First-principles data

[r2SCAN meta-GGA] Sc3Sn (Pm-3m): index of refraction at 589 nm = 3.046, imaginary part of the refractive index at 193 nm = 2.355
[DFT (PBEsol)] SbNiF₆ (R3̄, #148), at p = 6 GPa: index of refraction at 589 nm = 1.201, imaginary part of the refractive index at 589 nm = 1.376, imaginary part of the refractive index at 193 nm = 0.748
[r2SCAN meta-GGA] Nb4RhCu (Cmmm) (remark: doubtful: two programs disagree under PBEsol): index of refraction at 589 nm = 3.268
[DFT (PBEsol)] Zr₄B₃C (Pm3̄m, #221) (remark: doubtful: two programs disagree under PBEsol): index of refraction at 589 nm = 2.453, imaginary part of the refractive index at 589 nm = 2.584, index of refraction at 193 nm = 1.583
[DFT (PBEsol)] Mn₂FePtNi₂ (P4mm, #99) (remark: doubtful): index of refraction at 589 nm = 3.063
[r2SCAN meta-GGA] V₃B₂ (P4/mbm, #127), +1.6% biaxial strain parallel to (001): index of refraction at 589 nm = 3.629, index of refraction at 193 nm = 1.667
[DFT (PBEsol)] Mg₂MoSe₅ (Cmcm, #63), at p = 15 GPa (remark: doubtful): index of refraction at 589 nm = 2.628
[DFT (PBEsol)] HfRuFeGe (F4̄3m, #216) (remark: doubtful: two programs disagree under PBEsol): index of refraction at 589 nm = 4.354, imaginary part of the refractive index at 193 nm = 2.285
[DFT (PBEsol)] Ta₃C (Cmcm, #63) (remark: doubtful: two programs disagree under PBEsol): index of refraction at 589 nm = 3.462, imaginary part of the refractive index at 589 nm = 3.067, imaginary part of the refractive index at 193 nm = 2.574
[mBEEF] γ-GeTe, at p = 4 GPa (remark: doubtful): index of refraction at 589 nm = 3.157, imaginary part of the refractive index at 589 nm = 6.721; vs experiment: GeTe (R3m) at ambient pressure: refractive index 6 (polycrystal, 298 K, zero-frequency limit, electronic part only)
[r2SCAN meta-GGA] Hf2RhHg3 (P4mm) (remark: doubtful: two programs disagree under PBEsol): index of refraction at 589 nm = 3.291, imaginary part of the refractive index at 193 nm = 1.997
[DFT (PBEsol)] Hf₂Co₂Zn (Immm, #71) (remark: doubtful: two programs disagree under PBEsol): index of refraction at 589 nm = 3.107, imaginary part of the refractive index at 589 nm = 3.329, imaginary part of the refractive index at 193 nm = 2.071
[AM05] PdPt₃Sn₈ (Pm3̄m, #221) (remark: doubtful): index of refraction at 589 nm = 2.947, index of refraction at 193 nm = 0.951
[DFT (PBEsol)] Mn3B (Pnma): index of refraction at 589 nm = 3.784, index of refraction at 193 nm = 1.126
[DFT (PBEsol)] InB₃NP₃ (Pm, #6), at p = 3 GPa (remark: doubtful): index of refraction at 589 nm = 3.398, imaginary part of the refractive index at 589 nm = 1.607
[r2SCAN meta-GGA] Nb (Im-3m), +0.8% biaxial strain in the (110) plane (remark: doubtful: two programs disagree under PBEsol): index of refraction at 589 nm = 2.961; vs experiment: unstrained Nb (Im-3m): refractive index 2.26 (at 472 nm, bulk sample)